DFT results

- HfZrGe2O8 (space group I-4m2): r²SCAN electron band mass 0.54 m_e
- Ba4Zn2AsPBi2 (space group Cm), (001)-plane biaxial strain: +3%, cell clamped out of plane: PBE electron band mass 0.73 m_e
- defect chalcopyrite Ga2HgSe4 (space group I-4): WC electron band mass 0.11 m_e
- GaAlO3 (space group Pnma), lattice fixed to that of ScGaO3: r²SCAN electron band mass 0.26 m_e
- Ag2FBr (space group P4/nmm): revPBE (remark: doubtful: it relaxed to a cell whose proportions differ from the given one's by over 8%) electron band mass 0.38 m_e
- Ba5SnO6, sheet: PBE electron band mass 1.06 m_e
- ZrHfSrBaO6 (space group P2/m), external pressure of 2 GPa: RPBE (remark: doubtful: the result may have an error that comes from the set-up or the analysis) electron band mass 0.51 m_e
- BiRbO2 (space group R-3m): PBEsol electron band mass 0.33 m_e
- ordered MoS0.5Se1.5, two-dimensional structure, +0.75% in-plane biaxial strain: rSCAN electron band mass 0.48 m_e
- TiZrPb2O6 (space group P4/mmm), external pressure of 9 GPa: LDA (remark: doubtful) electron band mass 0.67 m_e
- NbTaCs2O6 (space group Pmm2): PBE (remark: doubtful) electron band mass 0.53 m_e
- In3GaAl2P6 (space group P3m1), +2.25% shear strain between [11-20] and [0001]: PBEsol electron band mass 0.13 m_e